First-principles data

otherwise adsorbate-free Si(001)-(2×1) slab containing rebonded SB steps, reaction H* + H* → H2(g) (recombinative desorption) at two neighbouring rebonded atoms at a step's foot (Si-H and Ge-H), 4.73 nm² cell; HSE06-D3(BJ)//r2SCAN+rVV10 (remark: not checked against measurements; a structure isn't fully relaxed; the steps were kept buckled, though a level form with spins is lower in some methods); reaction energy to the separated products 1.76 eV; energy change of reaction up to the adsorbed products 1.64 eV; desorption energy of the volatile product 0.12 eV
the gas-phase dissociative electron attachment e⁻ + GeH2(py) → GeH(py)⁻ + H, py: pyridine; CCSD(T)//ωB97X-D3(BJ) (remark: not checked against measurements); Eth (thermochemical, 0 K) 2.19 eV
single Ag-for-Ru substitution 1.3 Å under the terminating Al plane of RuAl(100); rev-vdW-DF2 (remark: this method missed its lab check on pure metals); Ag_Ru defect formation energy with chemical potentials from solid Ag and solid Ru 1.16 eV; E_segr from a like site at 4.3 Å depth to this site (negative if exothermic) 0.68 eV
a-InGaO (In:Ga = 1:1), H atom (of a hydroxyl; nearest O at 0.979 and 1.80 Å; its O has In at 2.17 Å (which has 6 O), In at 2.29 Å (7 O), In at 2.31 Å (5 O)) at interstitial H (charge -1; as a hydroxyl; nearest metals In at 2.4 Å, Ga at 2.5 Å, In at 2.5 Å, In at 2.7 Å and Ga at 3.0 Å); HSE06 on r2SCAN geometries (remark: such values missed their lab check, which had only other elements; a learned potential made the glass; metals trap two of the electrons, and in HSE06 such forms are almost never as stable as charge +1; includes a lasting rearrangement of the glass); ²H quadrupolar coupling constant (C_Q) 0.250 MHz; quadrupolar asymmetry 0.08
amorphous InGaZnO4 of low density (4.75 g/cm³), O atom (bonded to 1 In, 1 Ga and 1 Zn; 3.74 Å from the defect) at interstitial H (charge -1; as H on metal; nearest metals In at 1.8 Å, Ga at 2.8 Å, In at 3.1 Å, In at 3.1 Å and Zn at 3.2 Å); LAK on r2SCAN geometries (remark: such values missed their lab check; a learned potential made the glass; usually not the lowest form at this charge); ¹⁷O NMR quadrupolar coupling parameter C_Q 5.03 MHz
Si–Cl bond cleavage in Si(OH)₃-Cl by H2O in aqueous solution, 3 further explicit waters, in pure water, associative path; LC-ωPBE-D3(BJ)/SMD//B3LYP-D4 (remark: this method missed its lab check); largest free energy barrier at 25 °C measured from the reactants or any preceding minimum 45.0 kJ/mol; log10(k_Eyring/s⁻¹) per bond at 25 °C in pure water 4.9
Ta (space group Im-3m), free-standing 2.34 nm thick (110) film, 10 atomic layers, 300 K, current along [1-1-1]; PBEsol + non-self-consistent spin-orbit coupling on rescaled r2SCAN geometries (remark: not checked against measurements); ballistic conductance per unit width at E − EF = -0.2 eV 45.7 G₀/nm; ballistic conductance per unit width at E − EF = -0.1 eV 44.2 G₀/nm; ballistic conductance per unit width at E − EF = +0.1 eV 39.2 G₀/nm; ballistic conductance per unit width at E − EF = +0.2 eV 37.3 G₀/nm
a-HfO₂ (6.7 OH/nm²), surface O atom (bonded to Hf, and to Hf of the adsorbate; level with the adsorbate-free surface's top heavy atom) beside the adsorbed product of the step O-HfCl3* + H2O → O-HfCl2(OH)* + HCl (earlier: HfCl4 binds at O-H and loses Cl as HCl), coverage 0.84 per nm²; HSE06 ΔSCF on r2SCAN+rVV10 geometries (remark: its lab check passed, but had no case like this; one small patch, and a learned potential made the glass; the product may have lower forms); O 1s binding energy (referenced to the vacuum level of the adsorbate-free surface, calibrated to one measured line) 534.67 eV; O 1s core-level shift with respect to the substrate line 0.32 eV